Calculated properties

Calculations on an O atom (bonded to 2 Ga and 2 Zn; to 2 Ga and 1 Zn without the defect; 3.65 Å from the defect) at interstitial H (charge -1; as a hydroxyl; nearest metals Zn at 2.4 Å, Zn at 2.4 Å, Zn at 2.5 Å, In at 2.7 Å and Ga at 2.8 Å) in amorphous InGaZnO4 with r2SCAN meta-GGA (remark: not checked against measurements; a learned potential made the glass; metals trap two of the electrons, and in HSE06 such forms are almost never as stable as charge +1; includes a lasting rearrangement of the glass; without the cell's charged background, about 0.2 eV higher per unit of positive charge; with the core hole its sign may differ) yield an O 1s XPS binding energy shift (initial-state approximation) referenced to the mean of all O sites in the defect-free film of 0.15 eV and an initial-state O 1s core-level binding energy shift relative to the same atom in the defect-free structure of 0.10 eV.